1. Ag2Co3Mo3 (Pmm2, no. 25): r²SCAN (remark: doubtful; without LO-TO splitting) highest zone-center phonon frequency 247 cm-1
2. W3SiC (Cmcm): GGA-PBEsol (remark: without LO-TO splitting) highest zone-center phonon frequency 804 cm-1
3. In3Ag2Y2 (C2/m, no. 12): PET-OMat-S (machine-learned potential) (remark: without LO-TO splitting) highest zone-center phonon frequency 152 cm-1
4. Al4PtCoRh2 (R-3m, no. 166): MACE-MPA-0 (machine-learned potential) (remark: without LO-TO splitting) highest zone-center phonon frequency 319 cm-1
5. RuCa2AsO6 (C2/m, no. 12): MACE-MPA-0 (machine-learned potential) (remark: without LO-TO splitting) highest zone-center phonon frequency 508 cm-1
6. ScAg2AsSe4 (Imma, no. 74): PET-MAD-S 1.6 (machine-learned potential) (remark: without LO-TO splitting) highest zone-center phonon frequency 249 cm-1
7. Ba4PI5 (Immm): PET-OMAD-S (machine-learned potential) (remark: without LO-TO splitting) highest zone-center phonon frequency 184 cm-1
8. NiSc5Mg4 (P4/mmm, no. 123): MACE-MPA-0 (machine-learned potential) (remark: without LO-TO splitting) highest zone-center phonon frequency 225 cm-1
9. NbSI2 (C2, no. 5): PET-OMAD-S+D3(BJ) (machine-learned potential) (remark: doubtful: it relaxed to a cell whose proportions differ from the given one's by over 8%; without LO-TO splitting) highest zone-center phonon frequency 406 cm-1
10. Ni3PdPtCo5 (Amm2, no. 38): EAM (force field) (remark: without LO-TO splitting) highest zone-center phonon frequency 290 cm-1
11. Ni2Fe2Mn3 (R3m, no. 160): MEAM (force field) (remark: without LO-TO splitting) highest zone-center phonon frequency 253 cm-1
12. ZnCdCaSi2 (I-4m2, no. 119): GGA-PBEsol (remark: without LO-TO splitting) highest zone-center phonon frequency 457 cm-1